{"compound": "amorphous InGaZnO4", "system": "Zn atom (neighbours O at 1.91, 2.10, 2.13, 2.16 and 2.18 Å; nearest metal Ga at 2.81 Å; 2.59 Å from the defect) at interstitial H (charge 0; as H on metal; nearest metals Zn at 2.0 Å, Ga at 2.3 Å, Ga at 2.5 Å, Zn at 2.6 Å and Zn at 2.7 Å)", "method": "HSE06 on r2SCAN geometries", "remark": "a learned potential made the glass; the structure isn't a minimum in HSE06; the isotropic part lacks core polarization; this form is never the stable one in HSE06", "⁶⁷Zn isotropic hyperfine parameter A_iso [MHz]": -9.2, "principal ⁶⁷Zn HFCC (smallest in magnitude) [MHz]": -8.6, "principal ⁶⁷Zn hyperfine coupling constant of intermediate magnitude [MHz]": -9.2, "zinc-67 principal hyperfine parameter A of largest magnitude [MHz]": -9.9}
{"compound": "amorphous Ga-Zn oxide (Ga:Zn = 1:1)", "system": "Zn atom (neighbours O at 1.89, 1.90, 1.95 and 2.34 Å; nearest metal Zn at 3.05 Å; 4.89 Å from the defect) at an O vacancy (charge +1; the missing O was bonded to 2 Ga and 2 Zn; nearest metals Zn at 1.9 Å, Ga at 2.0 Å, Ga at 2.5 Å, Zn at 2.6 Å and Zn at 3.1 Å)", "method": "LAK on r2SCAN geometries", "remark": "not checked against measurements; a learned potential made the glass; the isotropic part lacks core polarization; this form is never the stable one in HSE06", "⁶⁷Zn isotropic hyperfine parameter A_iso [MHz]": 12.3, "principal ⁶⁷Zn HFCC (smallest in magnitude) [MHz]": 11.5, "principal ⁶⁷Zn hyperfine coupling constant of intermediate magnitude [MHz]": 11.8, "zinc-67 principal hyperfine parameter A of largest magnitude [MHz]": 13.5}